DFT results

At the r²SCAN+rVV10 level, a single N adatom on one-layer WS2 (remark: the adatom is metastable, as it's lower once it enters or rearranges the surface) shows a nearest W neighbor distance at the minimum-energy binding site of 1.96 angstrom, an adatom height at the lowest-energy site, relative to the outermost atom of the clean surface of -1.57 angstrom, a net atomic charge from Bader analysis at the most stable site of -1.09 e and an adatom local spin magnetic moment, magnitude, by Hirshfeld analysis at the energetically most favorable site of 0.51 Bohr magnetons.